Computed values

| Formula | Space group | System | Method | Result |
|---|---|---|---|---|
| lutetium indium niobium oxide LuInNb2O8 | Cm | - | LC-ωPBE | calculated energy gap 10.45 eV |
| gadolinium iridium silicide GdIr2Si2 | I4/mmm | +2% biaxial strain in the (001) plane, other dimensions held | MGGAC | net magnetization 0.00 Bohr magnetons per atom |